Compound & Symmetry & Case & Functional & Remark & CBM effective mass [mₑ] \\
\hline
BaSr$_3$Mg$_2$SbAs$_3$ & Cm & - & r2SCAN & doubtful & 0.20 \\
InAlSe$_2$ & Cc & - & r2SCAN & doubtful & 0.31 \\
β-SrCN$_2$ & - & at a pressure of 8 GPa & rev-vdW-DF2 & - & 0.57 \\
Zn$_3$STe$_2$ & Cc & - & optB86b-vdW & - & 0.10 \\
Ge2S3Se & Cm & - & rVV10 & - & 0.55 \\
BaPtWO$_6$ & P312 & - & MS1 & doubtful & 2.49 \\
Na2SrOsO6 & Fm-3m & - & PBEsol & - & 0.73 \\
Rb$_4$KAgTe$_2$H$_2$ & I4/mmm & - & PBEsol & - & 0.33 \\
SrGa$_2$B$_2$O$_7$ & R32 & - & EV93 & - & 0.59 \\
MgCdO$_2$ & Pmmn & - & mBJ & - & 0.35 \\
LuCuO$_2$ & R$\bar{3}$m & - & MS0 & - & 0.67 \\
AcAg$_2$BS$_4$ & I222 & - & r2SCAN & - & 0.56 \\
Mn$_2$GeS$_4$ & I$\bar{4}$2m & - & TASK & - & 0.83 \\
InGa$_4$Al$_3$Sb$_8$ & R3m & - & r2SCAN & - & 0.04 \\
Ga$_6$AlP$_3$As$_4$ & R3m & - & r2SCAN & - & 0.20 \\
Na$_2$HfZr$_3$N$_6$ & Cm & - & PBEsol & doubtful & 0.68 \\